Computed values

| compound | symmetry | method | remark | result |
|---|---|---|---|---|
| Li2HgSiSe4 | I-42m | DFT (PBEsol) | - | C13 28.54 GPa; C33 43.91 GPa; C44 13.86 GPa; Poisson's ratio (Voigt–Reuss–Hill average) 0.333; polycrystalline longitudinal elastic wave velocity vl 3.380 km/s; S-wave velocity of the polycrystalline material 1.692 km/s |
| trigonal tantalum molybdenum arsenide TaMoAs2 | P-3m1 | DFT (PBEsol) | - | C13 159.4 GPa; C33 383.4 GPa; C44 205.1 GPa; Poisson's ratio (Voigt–Reuss–Hill average) 0.239; polycrystalline longitudinal elastic wave velocity vl 5.722 km/s; S-wave velocity of the polycrystalline material 3.349 km/s |
| hexagonal manganese zinc nitride Mn4ZnN3 | P63/mmc | DFT (PBEsol) | - | C13 139.0 GPa; C33 358.4 GPa; C44 110.0 GPa; largest atomic spin magnetic moment 2.251 μB; Poisson's ratio (Voigt–Reuss–Hill average) 0.273 |
| trigonal FeMnCo2Ni8 intermetallic | P-31m | DFT (PBEsol) | - | C13 122.1 GPa; C33 422.8 GPa; C44 89.28 GPa; highest phonon frequency at q = 0 for the cell used in the calculation 306.1 cm⁻¹; largest atomic spin magnetic moment 2.735 μB; Poisson's ratio (Voigt–Reuss–Hill average) 0.294 |
| LaVNiP2 | I-4m2 | DFT (PBEsol) | - | C13 88.23 GPa; C33 107.2 GPa; C44 59.68 GPa; largest atomic spin magnetic moment 0.854 μB; Poisson's ratio (Voigt–Reuss–Hill average) 0.293; polycrystalline longitudinal elastic wave velocity vl 5.333 km/s |
| tetragonal RhNi4 intermetallic | I4/m | DFT (PBEsol) | - | C13 192.5 GPa; C33 323.3 GPa; C44 152.0 GPa; largest atomic spin magnetic moment 0.729 μB; Poisson's ratio (Voigt–Reuss–Hill average) 0.300; polycrystalline longitudinal elastic wave velocity vl 6.161 km/s |
| tetragonal ordered AuBr0.5I0.5 | P42cm | optB88-vdW | - | C13 14.19 GPa; C33 26.82 GPa; C44 4.94 GPa; Poisson's ratio (Voigt–Reuss–Hill average) 0.359 |
| tetragonal Sc2PdAg intermetallic | P4/mmm | DFT (PBEsol) | - | C13 92.65 GPa; C33 128.4 GPa; C44 44.01 GPa; Poisson's ratio (Voigt–Reuss–Hill average) 0.362; polycrystalline longitudinal elastic wave velocity vl 4.646 km/s; S-wave velocity of the polycrystalline material 2.162 km/s |
| hexagonal Mg2MnNi3 intermetallic | P63/mmc | r2SCAN meta-GGA | - | C13 65.99 GPa; C33 223.5 GPa; C44 48.28 GPa; largest atomic spin magnetic moment 3.542 μB; Poisson's ratio (Voigt–Reuss–Hill average) 0.277; polycrystalline longitudinal elastic wave velocity vl 5.900 km/s |
| tetragonal barium manganese iridium arsenide BaMnIrAs2 | I-4m2 | DFT (PBEsol) | not the ground state | C13 62.68 GPa; C33 101.1 GPa; C44 40.74 GPa; largest atomic spin magnetic moment 2.520 μB; Poisson's ratio (Voigt–Reuss–Hill average) 0.294; polycrystalline longitudinal elastic wave velocity vl 3.977 km/s |
| tetragonal PtAgCu2 intermetallic | I4/mmm | DFT (PBEsol) | - | C13 171.4 GPa; C33 190.5 GPa; C44 103.3 GPa; Poisson's ratio (Voigt–Reuss–Hill average) 0.364; polycrystalline longitudinal elastic wave velocity vl 4.386 km/s; S-wave velocity of the polycrystalline material 2.025 km/s |
| tetragonal Ca4BiTe2I | I4/mmm | DFT (PBEsol) | - | C13 12.26 GPa; C33 69.70 GPa; C44 15.47 GPa; Poisson's ratio (Voigt–Reuss–Hill average) 0.243; polycrystalline longitudinal elastic wave velocity vl 3.633 km/s; S-wave velocity of the polycrystalline material 2.118 km/s |
| Cs2KI3 | P-3m1 | DFT (PBEsol) | - | C13 9.03 GPa; C33 14.57 GPa; C44 8.68 GPa; Poisson's ratio (Voigt–Reuss–Hill average) 0.301; polycrystalline longitudinal elastic wave velocity vl 2.146 km/s; S-wave velocity of the polycrystalline material 1.145 km/s |
| Ba3NbFe2O9 | P-3m1 | DFT (PBEsol) | - | C13 85.50 GPa; C33 310.4 GPa; C44 80.14 GPa; largest atomic spin magnetic moment 2.899 μB; Poisson's ratio (Voigt–Reuss–Hill average) 0.263 |
| tetragonal silver copper aluminum telluride AgCuAl2Te4 | I-42m | DFT (PBEsol) | - | C13 45.08 GPa; C33 71.72 GPa; C44 27.38 GPa; Poisson's ratio (Voigt–Reuss–Hill average) 0.332; polycrystalline longitudinal elastic wave velocity vl 3.889 km/s; S-wave velocity of the polycrystalline material 1.949 km/s |
| tetragonal Ti2WCu intermetallic | P4/mmm | DFT (PBEsol) | - | C13 116.3 GPa; C33 220.7 GPa; C44 65.99 GPa; Poisson's ratio (Voigt–Reuss–Hill average) 0.338; polycrystalline longitudinal elastic wave velocity vl 5.038 km/s; S-wave velocity of the polycrystalline material 2.494 km/s |
| tetragonal magnesium zinc oxide Mg6ZnO7 | I4/mmm | DFT (PBEsol) | - | C13 101.0 GPa; C33 293.2 GPa; C44 134.3 GPa; Poisson's ratio (Voigt–Reuss–Hill average) 0.212 |
| trigonal RbLi2AcBi2 intermetallic | P-3m1 | DFT (PBEsol) | - | C13 13.33 GPa; C33 29.17 GPa; C44 14.61 GPa; Poisson's ratio (Voigt–Reuss–Hill average) 0.192; polycrystalline longitudinal elastic wave velocity vl 2.715 km/s; S-wave velocity of the polycrystalline material 1.676 km/s |
| tetragonal RbMgBi intermetallic | P4/nmm | DFT (PBEsol) | - | C13 11.41 GPa; C33 27.95 GPa; C44 8.62 GPa; Poisson's ratio (Voigt–Reuss–Hill average) 0.242; polycrystalline longitudinal elastic wave velocity vl 2.682 km/s; S-wave velocity of the polycrystalline material 1.565 km/s |
| VTe2H | R3m | rVV10 | - | C13 15.47 GPa; C33 45.07 GPa; C44 10.46 GPa; Poisson's ratio (Voigt–Reuss–Hill average) 0.287 |
| SrCuBi | P-6m2 | DFT (PBEsol) | - | C13 16.54 GPa; C33 72.12 GPa; C44 21.30 GPa; Poisson's ratio (Voigt–Reuss–Hill average) 0.257; polycrystalline longitudinal elastic wave velocity vl 3.391 km/s; S-wave velocity of the polycrystalline material 1.940 km/s |
| tetragonal calcium aluminum telluride CaAl2Te4 | I422 | DFT (PBEsol) | - | C13 17.25 GPa; C33 85.89 GPa; C44 20.85 GPa; Poisson's ratio (Voigt–Reuss–Hill average) 0.275 |
| rhombohedral RuCo6 intermetallic | R-3m | DFT (PBEsol) | - | C13 127.5 GPa; C33 461.3 GPa; C44 107.2 GPa; largest atomic spin magnetic moment 1.686 μB; Poisson's ratio (Voigt–Reuss–Hill average) 0.284 |
| trigonal CoPdNi4 intermetallic | P3m1 | DFT (PBEsol) | - | C13 129.1 GPa; C33 400.8 GPa; C44 84.12 GPa; largest atomic spin magnetic moment 1.751 μB; Poisson's ratio (Voigt–Reuss–Hill average) 0.303; polycrystalline longitudinal elastic wave velocity vl 6.030 km/s |